Simulation summary

PET-OMat-S (machine-learned potential) predicts that ZrAuGa (#186) has a B_0 of 118 GPa. MACE-MPA-0 (machine-learned potential) predicts that Ta₂Ti₃Ge (#166) has a B_0 of 127 GPa. DFT-PBEsol predicts that CaS₂ (calcium disulfide) (#71) has a B_0 of 50 GPa. PET-OMat-S (machine-learned potential) predicts that Sr₂PbS₃ (#164) has a B_0 of 49 GPa. rVV10 predicts that TiPt₂S₃Se₃ (#156) has a B_0 of 46 GPa. MACE-MPA-0 (machine-learned potential) predicts that Al5N2SbP2 (Cm) has a B_0 of 99 GPa. DFT-PBEsol gives Bi₂O₂Se (bismuth oxyselenide) (#139) (pressurized to 5 GPa) a B_0 of 112 GPa. SevenNet-0 (machine-learned potential) predicts that CaY₂InS (#123) has a B_0 of 69 GPa. DFT-PBEsol gives Cu₂TlAlS₃Se (#1) a B_0 of 73 GPa. MACE-MPA-0 (machine-learned potential) gives Ti8PbGe3 (Imm2) a B_0 of 149 GPa. MACE-MPA-0 (machine-learned potential) gives BaCuAlSi2 (I-4m2) a B_0 of 60 GPa. HSE06+D3(BJ) predicts that ordered MgCl₁.₅Br₀.₅ (#25) has a B_0 of 18 GPa. MACE-MPA-0 (machine-learned potential) predicts that RbMoSeO₆ (#149) has a B_0 of 40 GPa. SevenNet-0 (machine-learned potential) gives V₃P (#223) a B_0 of 193 GPa. HSE03 gives La2PdTe (R-3m) a B_0 of 56 GPa. PET-OMAD-S (machine-learned potential) gives Hf₂MoPd (#225) a B_0 of 160 GPa.